Computed values

compound; system; functional; remark; result
4H-SiC(0001), with one H on each top Si atom; etch step (*C)3SiH + O(g) → (*C)3Si• + OH(g) (O• taking H), 0.98 nm² cell; r2SCAN+rVV10; "not checked against measurements; on the hexagonally stacked one of this polytype's two terraces; other bonds change too"; "E(separated products) − E(separated reactants) -0.75 eV; E(adsorbed products) − E(separated reactants) -2.22 eV; desorption energy of the gas-phase product 1.47 eV"
the reaction CHCCHCHCCH* + O* → CHCCHCHCC* + OH* on Mo(111); -; RPBE//rev-vdW-DF2; not checked against measurements; reaction energy relative to isolated adsorbed species, without coadsorbate interactions 0.11 eV
reaction Mo(CH3NCH2)(N(CH3)2)3* → Mo(N(CH3)2)3* + CH3NCH2* on Mo/N-terminated β-Mo2N(001); -; RPBE//rev-vdW-DF2; this method puts whole depositions too far uphill; reaction energy relative to isolated adsorbed species, without coadsorbate interactions -1.94 eV
HCOO* dissociation to HCO* + O* at the (111) surface of rhodium; -; rev-vdW-DF2; not checked against measurements; reaction energy relative to isolated adsorbed species, without coadsorbate interactions 0.29 eV
reaction Ru(tmm)(CO)3* + O* → Ru(tmm)(CO)2* + CO2* on Ru(10-11); tmm: trimethylenemethane; RPBE//rev-vdW-DF2; this method puts whole depositions too far uphill; reaction energy relative to isolated adsorbed species, without coadsorbate interactions 0.68 eV
CH3CCH* dissociation to CH3CC* + H* at the (111) surface of copper; -; r2SCAN+rVV10//rev-vdW-DF2; not checked against measurements; reaction energy relative to isolated adsorbed species, without coadsorbate interactions 0.46 eV
elementary step CHNH2* → NH2* + CH* on Si-terminated RhSi(011) in the MnP structure (b < a < c setting); -; optB88-vdW//rev-vdW-DF2; not checked against measurements; reaction energy relative to isolated adsorbed species, without coadsorbate interactions -0.04 eV
bond scission of adsorbed Al(CH3)3F that gives Al(CH3)2F* and CH3* on the Al-terminated (110) surface of Al3Ti; -; r2SCAN+rVV10//rev-vdW-DF2; this method puts whole depositions too far uphill; reaction energy relative to isolated adsorbed species, without coadsorbate interactions -0.46 eV
CH2N* decomposition to CH2* + N* on the Si termination of C49-TiSi2(021) in the a < c < b cell setting; -; optB88-vdW//rev-vdW-DF2; not checked against measurements; reaction energy relative to isolated adsorbed species, without coadsorbate interactions -0.64 eV
*Al(CH3)2Cl2 → *Al(CH3)2Cl + *Cl on the Al/Ir-terminated IrAl(110) facet; -; rev-vdW-DF2; this method puts whole depositions too far uphill; reaction energy relative to isolated adsorbed species, without coadsorbate interactions -0.57 eV
CH3NHC* dissociation to CH2NHC* + H* at the (111) surface of iridium; -; rev-vdW-DF2; not checked against measurements; reaction energy relative to isolated adsorbed species, without coadsorbate interactions 0.36 eV
reaction Ru(cyclo[CCHCHCHCHCH])(chd)* → Ru(chd)* + cyclo[CCHCHCHCHCH]* on Ru/Si-terminated CsCl-type RuSi(110); chd: 1,3-cyclohexadiene; RPBE//rev-vdW-DF2; this method puts whole depositions too far uphill; reaction energy relative to isolated adsorbed species, without coadsorbate interactions -0.03 eV
F-covered TiN(111) with all sites of the next N plane occupied by F; reaction F* + H2 → H* + HF, surface cell area 0.93 nm²; rev-vdW-DF2//r2SCAN+rVV10; not checked against measurements; ΔE, separated reactants → separated products 1.50 eV
the reaction CH3CHC* → CH2CHC* + H* on Al/Sc-terminated Al3Sc(111); -; rev-vdW-DF2; not checked against measurements; reaction energy relative to isolated adsorbed species, without coadsorbate interactions 0.24 eV
reaction CHOH* → CH* + OH* on Al-terminated γ-TiAl(110); -; r2SCAN+rVV10//rev-vdW-DF2; "not checked against measurements; the slab's lower magnetic state isn't used"; reaction energy relative to isolated adsorbed species, without coadsorbate interactions -2.22 eV
amorphous SiO2 with a methylated surface, used as a model of SiOCH, having 2.8 Si-CH3 and 1.4 OH per square nanometer; "reaction O-H* + Ru(PhEt)(Et-chd) → O-Ru(PhEt)(Et-chd·H)* (Ru(PhEt)(Et-chd) = (1-ethyl-1,4-cyclohexadiene)(ethylbenzene)ruthenium) at a full inhibitor layer of (dimethylamino)trimethylsilane (bound by SiMe3(NMe2) + H* → SiC3H9* + C2H7N; 0.7 per nm²), surface cell area 1.45 nm²"; optB88-vdW//r2SCAN+rVV10; "not checked against measurements; one patch of a glass that a learned potential made; the slab may have a lower form"; energy change of reaction from isolated reactants to adsorbed products -0.48 eV
clean Si(001)-(2×1) terraces separated by rebonded SB steps; reaction PH3(g) → PH2* + H* (dissociative adsorption) at two neighbouring rebonded atoms at a step's foot (bare Si and bare Si), 4.73 nm² supercell; RPBE//r2SCAN+rVV10; "not checked against measurements; a structure isn't fully relaxed; its electronic state is in doubt; other bonds change too; the steps were kept buckled, though a level form with spins is lower in some methods"; ΔE_rxn from the separated reactants to the product -1.91 eV
CH3NCH2_ads → CH3NCH_ads + H_ads on aluminum-terminated theta-phase CuAl2(001); -; optB88-vdW//rev-vdW-DF2; not checked against measurements; reaction energy relative to isolated adsorbed species, without coadsorbate interactions 0.67 eV
*CH2NH2 → *CHNH2 + *H on the Al/Ni-terminated NiAl(110) facet; -; RPBE//rev-vdW-DF2; not checked against measurements; reaction energy relative to isolated adsorbed species, without coadsorbate interactions 0.39 eV
elementary step HCN* + * → CN* + H* on NbSi2(10-12) with Si termination; -; rev-vdW-DF2; not checked against measurements; reaction energy relative to isolated adsorbed species, without coadsorbate interactions 0.34 eV
bare Co(0001); "reaction HfCl4 → HfCl4* (between the inhibitors) at a full inhibitor layer of (dimethylamino)trimethylsilane (bound by SiMe3(NMe2) → SiC5H14N* + ½ H2; 2.0 per nm²), 1.47 nm² cell"; r2SCAN+rVV10; "not checked against measurements; the inhibitors move aside, over an unknown barrier"; energy change of reaction from isolated reactants to adsorbed products -2.07 eV
otherwise clean Si(001)-2×1, with its top layer of Ge; "reaction SiHCl2* → SiCl2* + H* (decomposition of an adsorbed fragment; the group's H moves to a surface Ge atom that is two bonds from its site, and its Si atom bonds to a surface Ge atom that is three or more bonds from its site) at the two atoms of one dimer (Ge-SiHCl2 and Ge-H), 2.36 nm² cell"; r2SCAN+rVV10; "not checked against measurements; a bare dimer is flat rather than buckled in some state"; "energy of reaction 1.51 eV; reaction energy for forming the product at the most favorable site found -0.40 eV"
0.50 ML O/W(110) in the (2×1) phase (3-fold hollow sites); reaction H2 → H* + H* (with one H going to the surface's O), surface cell area 1.13 nm²; RPBE//r2SCAN+rVV10; not checked against measurements; energy change of reaction from isolated reactants to adsorbed products 0.21 eV
β-Si3N4(0001) with mixed OH/NH termination (6.0 and 6.0 groups per nm², respectively); reaction OH* + EtOH → OEt* + H2O (EtOH = ethanol), surface cell area 1.50 nm²; HSE06-D3(BJ)//r2SCAN+rVV10; "not checked against measurements; the slab has a lower form"; "energy change of reaction from isolated reactants to adsorbed products -0.57 eV; ΔE, separated reactants → separated products -0.11 eV; product desorption energy 0.46 eV"
OH-terminated amorphous HfO2 (6.7 OH nm⁻²); "reaction O-H* + Hf(NEtMe)4 → O-Hf(NEtMe)3* + HNEtMe (Hf(NEtMe)4 = tetrakis(ethylmethylamido)hafnium) at a full inhibitor layer of aniline (bound by aniline + OH* → C6H6N* + H2O; 4.2 per nm²), surface cell area 1.19 nm²"; HSE06-D3(BJ)//r2SCAN+rVV10; "not checked against measurements; a surface atom is drawn up, over an unknown barrier; one patch of a glass that a learned potential made"; "energy change of reaction from isolated reactants to adsorbed products 0.21 eV; ΔE, separated reactants → separated products 0.53 eV"
OH-terminated amorphous Al2O3 (7.2 OH nm⁻²); "reaction [C5H9O2]* + MoCl5 → Cl* + [C5H9O2]MoCl4 at a full inhibitor layer of pivalic acid (bound by tBuCOOH + OH* → C5H9O2* + H2O; 3.6 per nm²), less one molecule per cell,, surface cell area 1.11 nm²"; HSE06-D3(BJ)//r2SCAN+rVV10; "not checked against measurements; one patch of a glass that a learned potential made; the slab has a lower form"; ΔE, separated reactants → separated products 0.14 eV
OH-terminated a-WO3 (4.1 OH/nm²) as a model for tungsten native oxide; reaction O-H* + HfCl4 → O-HfCl3* + HCl, surface cell area 1.46 nm²; ωB97M-V//r2SCAN+rVV10; "not checked against measurements; one patch of a glass that a learned potential made"; "energy change of reaction from isolated reactants to adsorbed products -1.02 eV; ΔE, separated reactants → separated products -0.77 eV; product desorption energy 0.25 eV"
formation of CH3N* and CH* from CH3NCH* on the Si-terminated (111) face of CoSi2 precoated with silicon at 13.5 at./nm²; supercell area of 1.12 nm²; rev-vdW-DF2; "not checked against measurements; the surface itself rearranges"; reaction energy relative to isolated adsorbed species, without coadsorbate interactions -0.80 eV
decomposition of adsorbed Al(CH2CHCH2)Cl to adsorbed AlCl and adsorbed CH2CHCH2 on Al/Co-terminated CoAl(110); -; RPBE//rev-vdW-DF2; this method puts whole depositions too far uphill; reaction energy relative to isolated adsorbed species, without coadsorbate interactions -0.30 eV
surface reaction CHCHCHCC(ad) → CHCHCH(ad) + C2(ad) on Si-terminated MoSi2(10-11) (hexagonal phase); -; rev-vdW-DF2; not checked against measurements; reaction energy relative to isolated adsorbed species, without coadsorbate interactions 0.53 eV
elementary step SiBr2I* + * → SiBr2* + I* on TaSi2(10-12) with Si termination; -; r2SCAN+rVV10//rev-vdW-DF2; "not checked against measurements; the surface itself rearranges"; reaction energy relative to isolated adsorbed species, without coadsorbate interactions -0.42 eV
Si27C18O45H54 supercell representing low-k OSG (SiCOH) with 2 terminal methyls per 3 Si; reaction Si-O + HBr → Si-Br + H-O of one molecule with one Si-O bond, min. found across such bonds; rev-vdW-DF2 on r2SCAN+rVV10 geometries; "the same calculation in r2SCAN+rVV10 missed its lab check on reaction energies; the glass is a bond-switching model"; reaction energy relative to the gas-phase molecule and the pristine glass (negative = exothermic) -0.18 eV